DFT results

| Crystal | Case | Functional | Remark | Kinetic energy of the scattered He [eV] | Final-to-initial energy ratio of scattered He [%] |
|---|---|---|---|---|---|
| clean (100) surface of tungsten | one impact of a neutral 8 eV He atom, incident along the normal, on a line that passes 1.41 Å from W at the top and 1.74 Å from W at the top, slab at 0 K | r²SCAN molecular dynamics | not checked against measurements; the total energy wasn't well conserved; the error in the total energy is over a tenth of the energy lost; one trajectory, not a mean | 7.50 | 93.7 |